Cu3VS2Te2 in Cmm2, neutral vanadium-on-tellurium antisite, 32-atom simulation cell, with respect to the elemental phases by TM (remark: doubtful: it includes the strain energy of another functional's geometry) -> formation energy 4.81 eV